Calculated properties

Task: estimate the DFT (PBEsol) result for 6R-TaS2 (remark: doubtful: it includes the strain energy of another functional's geometry).
Answer: formation energy -1.11 eV per atom
In experiments on TaS2 (hexagonal), the formation enthalpy is -354 kJ/mol (298 K).

Task: estimate the DFT (PBEsol) result for a neutral Co vacancy in IrCo3Si4 [R3] (32-atom cell, from the pure elements).
Answer: formation energy 1.38 eV